First-principles data

According to r2SCAN+D3(BJ), Mg at a substitutional site (Mg_Sn) in gray tin (Sn) (1 out of 32) has an energy of substitution of 0.86 eV.
According to PBEsol, In3Rb (#119) has a density of 5.216 g/cm3, a mean nearest-neighbor separation of 3.130 Å, a unit-cell parameter a of 7.048 Å, a cell length c of 16.53 Å and an avg. distance from Rb to its 16 NNs of 4.123 Å.
According to HSE06, a Ta dopant on a Nb site (Ta_Nb) in cubic BaNbO3 (1 out of 8) (remark: doubtful: it includes the strain energy of another functional's geometry) has an energy of substitution of -0.32 eV.
At the BEEF-vdW level, Ba3Pb2Sn2Zn2 (#8) (remark: doubtful: it includes the strain energy of another functional's geometry) shows a Ba3Zn2Sn4–Ba3Zn2Pb4 mixing energy (C2/m endmembers as reference) of 7.452 meV/atom.